Simulation summary

r²SCAN gives Sc2Rh5CuB2 [P4/mbm] a density of 8.84 g/cm³.
r²SCAN predicts that Sr2CuF6 [No. 32] has a density of 4.34 g/cm³. Experimentally, Sr2CuF6 (P-4b2) has a density of 4.29 g/cm³ (powder, direct density measurement).
r²SCAN gives Sc2FeRh [No. 123] a density of 6.17 g/cm³.
r²SCAN predicts that Co3GaAl3 [No. 166] has a density of 6.06 g/cm³.